Calculated properties

[r2SCAN] HfO₂:Ce (Pca2₁, Ce on 6.25% of cation sites), single-domain (001) epitaxial film at +1% in-plane biaxial strain, single Hf₃₀Ce₂O₆₄ SQS, 1 ∥ long axis, 3 ∥ polarization defined relative to the fluorite phase (remark: not checked against measurements): elastic constant C44 = 91 GPa, elastic constant C55 = 77 GPa, elastic constant C66 = 116 GPa
[LDA] barium-doped Hf₀.₅Zr₀.₅O₂ in the polar Pca2_1 phase, Ba on 3.12% of cation sites with compensating V_O on 1.56% of O sites, single-domain (111) epitaxial film at -1% in-plane biaxial strain, single Zr₁₆Hf₁₅BaO₆₃ SQS, 1 ∥ long axis, 3 ∥ polarization defined relative to the fluorite phase (remark: not checked against measurements): elastic constant C44 = 90 GPa, elastic constant C55 = 95 GPa, elastic constant C66 = 127 GPa